DFT-HSE06 predicts that MgBr2 in P-3m1 has an electronic permittivity of 3.23, a refractive index of 1.80, a birefringence of 0.086, a reflectance below the gap of 0.081 and an electronic polarisability of 8.09 Å³ per formula unit.